Calculated properties

At the r²SCAN+U level, Y2NiB4O10 (space group P21/c) shows an effective DOS N_v (T = 300 K) of 2.2e+20 cm⁻³, a separation of the two highest valence bands in the VBM spin channel of 0.00 eV and an energy distance to the opposite-spin VBM of 0.40 eV. At the r²SCAN+U+rVV10 level, K2MnBr5 (space group I4mm) shows an effective DOS N_v (T = 300 K) of 1.2e+20 cm⁻³, a separation of the two highest valence bands in the VBM spin channel of 0.05 eV and an energy distance to the opposite-spin VBM of 0.30 eV. At the r²SCAN+rVV10 level, Rb2NiCrS4 (space group Fddd) shows an effective DOS N_v (T = 300 K) of 9.9e+19 cm⁻³, a separation of the two highest valence bands in the VBM spin channel of 0.00 eV and an energy distance to the opposite-spin VBM of 0.16 eV. According to r2SCAN, U3Ni3Sb4 (space group I-43d) has an effective DOS N_v (T = 300 K) of 3.4e+20 cm⁻³, a separation of the two highest valence bands in the VBM spin channel of 0.01 eV and an energy distance to the opposite-spin VBM of 0.21 eV. At the r2SCAN level, BaCu(CO3)F2 (space group Pbcm) shows an effective DOS N_v (T = 300 K) of 2.3e+20 cm⁻³, a separation of the two highest valence bands in the VBM spin channel of 0.00 eV and an energy distance to the opposite-spin VBM of 0.32 eV. At the r2SCAN level, GdLu7O12 (space group I212121) shows an effective DOS N_v (T = 300 K) of 1.8e+20 cm⁻³, a separation of the two highest valence bands in the VBM spin channel of 0.00 eV and an energy distance to the opposite-spin VBM of 0.06 eV. According to r²SCAN+U, Ba2AgCo3F12 (space group C2/m) has an effective DOS N_v (T = 300 K) of 1.9e+21 cm⁻³, a separation of the two highest valence bands in the VBM spin channel of 0.08 eV and an energy distance to the opposite-spin VBM of 0.02 eV. At the r²SCAN+rVV10 level, Li2PbPuCl8 (space group P-1) shows an effective DOS N_v (T = 300 K) of 7.1e+19 cm⁻³, a separation of the two highest valence bands in the VBM spin channel of 0.31 eV and an energy distance to the opposite-spin VBM of 0.23 eV. According to r²SCAN+rVV10, NaGa2PaBr8 (space group P2/m) has an effective DOS N_v (T = 300 K) of 7.1e+19 cm⁻³ and an E(VB) − E(VB−1) of 0.25 eV. At the r2SCAN level, K4MgPu3O12 (space group Im-3m) shows an effective DOS N_v (T = 300 K) of 3.1e+19 cm⁻³, a separation of the two highest valence bands in the VBM spin channel of 0.28 eV and an energy distance to the opposite-spin VBM of 1.46 eV. At the r²SCAN+U+rVV10 level, RbMnRhCl6 (space group P312) shows an effective DOS N_v (T = 300 K) of 8.1e+20 cm⁻³, a separation of the two highest valence bands in the VBM spin channel of 0.00 eV and an energy distance to the opposite-spin VBM of 0.17 eV. According to r²SCAN+rVV10, C12H12Cl2CuN8O8 (space group C2/m) has an effective DOS N_v (T = 300 K) of 1.9e+20 cm⁻³, a separation of the two highest valence bands in the VBM spin channel of 0.51 eV and an energy distance to the opposite-spin VBM of 0.01 eV.